Crystal	Space group	Case	Theory	Distance between Ti and its closest neighboring atom at the core, charge +1 [Å]	Löwdin atomic charge of Ti at the dislocation core (defect charge state +1) [e]	Distance of the lowest-energy site from the dislocation core centre, charge state +1 [Å]	Excess Voronoi cell volume in the defect-free core at its preferred segregation site (charge state +1) [%]
AlN	P63mc	Ti on Al's site at the threading mixed (a+c) dislocation, Burgers vector 1/3⟨11-23⟩, line along [0001], glide plane (1-100), lowest core structure found, one defect per 10.0 Å of line	r2SCAN	1.78	1.26	4.0	6.3